Calculated properties

We ran optB88-vdW//rev-vdW-DF2 on CH₃CHOH* on PhEt-covered Mo(110) (1.7 PhEt nm⁻²) (1.75 nm² cell, PhEt: ethylbenzene) (remark: the same calculation in rev-vdW-DF2 missed its lab check on clean surfaces; the search may have missed a lower arrangement of the layer; the clean surface's cell may differ in width) and found that its adsorption energy difference from the bare surface (positive if weaker) is 0.20 eV. We ran rev-vdW-DF2 on CH₃O on Ru(101̄5) + 1.2 chd/nm² precoverage (1.69 nm² cell, chd: 1,3-cyclohexadiene) and found that its closest O(ads)–Ru(surf) contact is 2.06 Å, its C–H bond length in the adsorbate is 1.10 Å and its C–O bond length in the adsorbate is 1.43 Å. We ran transition-state theory on r2SCAN+rVV10 on the reaction Sn-O + H2O → Sn-OH + H-O of one molecule with one Sn-O bond in SnO₂ (amorphous) (at one 2.05 Å bond picked as typical, with the attacked Sn bonded to 6 O, and the leaving O to 3 Sn at angles of 102° and 130° to the bond) (remark: not checked against measurements; a learned potential made the glass; other bonds change too; may be several orders of magnitude too high; the search is unsure in glasses with a metal; includes the molecule's move from another atom, where it may react more easily; the attacked bond doesn't fully break; no tunnelling or back reaction) and found that its log10 of the first-order rate constant in s⁻¹ at 25 °C for a molecule adjacent to the bond is 11.6. We ran hybrid DFT (HSE06) on a pair made of C substituting for O and C substituting for O (C_{O}–C_{O}) in polar orthorhombic HfO₂ (Pca2₁) (charge -1, spin 1/2, on the O site with 4 Hf at a mean 2.18 Å and the O site with 4 Hf at a mean 2.18 Å, about C1 symmetry, nucleus: Hf with 6 O at 2.05 to 2.42 Å and 1 C at 2.52 Å, 2.52 Å from the atom with the most spin) (remark: hardly checked against measurements for such a metal; the electron may be partly the host's own; the orbital term is left out, and may be large; the isotropic part lacks core polarization) and found that its isotropic hyperfine coupling constant of ¹⁷⁷Hf is 51.2 MHz and its ¹⁷⁷Hf anisotropic hyperfine parameter b (A∥ = a + 2b) is 6.31 MHz. We ran optB88-vdW//rev-vdW-DF2 on Si₃H₈* → SiH₃SiH₂SiH₂* + H* on a RuSi(110) slab (CsCl type, Ru/Si-terminated) with a preadsorbed Cl coverage of 7.2 nm⁻² (0.97 nm² cell) (remark: not checked against measurements; the surface itself rearranges; the layer rearranges into a higher form than its reference, and a lower one may exist; it may split as it lands) and found that its energy of reaction with all species adsorbed separately is 1.00 eV. We ran DFT (r2SCAN) on diffusion of N along the Σ9 (114)[11̄0] symmetric tilt grain boundary of fcc Rh (remark: this method missed its lab check) and found that its migration activation energy Em of the N interstitial along [11̄0] is 1.08 eV and its migration activation energy Em of the N interstitial along [221̄] is 1.98 eV. We ran PBEsol on rescaled r2SCAN geometries on brittle cleavage parallel to the (211) crystallographic plane of CoSi₂ (Fm3̄m) (fluorite-type structure, cut between atomic planes 1.08 Å apart, with Co and Si outermost on both sides) (remark: not checked against measurements) and found that its relaxed cleavage energy (sum over both faces, 1×1 cell) is 4.18 J m⁻², its ideal work of separation W_sep to create two unrelaxed surfaces is 4.54 J m⁻² and its maximum traction under rigid separation (estimated at the r2SCAN peak-traction opening) is 31.1 GPa. When inward diffusion of P at the Si-terminated Mo3Si(110) surface (1.5 P atoms/nm², from its most stable site on the surface to that up to 2.15 Å deep) is calculated with BEEF-vdW on rescaled rev-vdW-DF2 geometries (remark: not checked against measurements; the saddle leads to a state with a displaced host atom), the overall barrier height excluding zero-point energy is 3.03 eV.